compound  system  method  work function (9.9 per nm²) [eV]  mean Bader charge per adsorbate (9.9 per nm²) [e]
AlCl adlayer on Al-terminated Ni$_{2}$Al$_{3}$(10$\bar{1}$1)  slab area 1.21 × 10⁻¹⁴ cm² per cell  rev-vdW-DF2  4.92  -0.15